[r2SCAN meta-GGA] monoclinic Sc3B4C (space group C2/m, no. 12), (111) surface plane: surface energy γ = 2.38 J m-2
[r2SCAN meta-GGA] BaHfAl (space group Pmmn) (remark: the magnetic order is undecided): net magnetization = 0.01 μB/atom
[r2SCAN meta-GGA] hexagonal Zr2Os3Zn (space group P6_3/mmc, no. 194): bulk modulus K = 227 GPa
[HSE06 hybrid DFT] hexagonal SrMnO2 (space group P6_3mc, no. 186): computed energy band gap = 3.04 eV
[r2SCAN meta-GGA] orthorhombic Tc4Os3Al (space group Pmm2, no. 25): average volume per atom = 14.1 A^3/atom
[r2SCAN meta-GGA] trigonal ScZn2Ge2 (space group P-3m1, no. 164), NM calculation: formation enthalpy = -0.34 eV atom⁻¹
[r²SCAN+DMFT at 600 K, paramagnetic] rhombohedral Mg3VO4 (space group R-3m, no. 166): maximum DMFT instantaneous local moment √⟨m_z²⟩ = 2.96 μ_B, largest PM-state long-lived site magnetic moment along one axis calculated with DMFT = 2.89 μ_B, PM-phase electronic gap within DMFT = 3.1 eV
[r²SCAN+U] monoclinic CuAuCrO5 (space group C2/m, no. 12): largest site-resolved magnetic moment = 0.42 μ_B, μ0M = 0.00 T, energy of the lowest non-ferromagnetic order relative to the ferromagnetic state = -42 meV per magnetic atom